| Compound | Symmetry | Case | Method | Result |
|---|---|---|---|---|
| Ca4Ga2N | I41/amd | neutral Ga vacancy, Ga-rich | r2SCAN meta-GGA | formation energy 1.75 eV |
| hexagonal Mg3AuAl3Ge2 (magnesium gold aluminum germanide) | P-62m | - | r2SCAN meta-GGA | shear modulus 47 GPa; Young's modulus 120 GPa |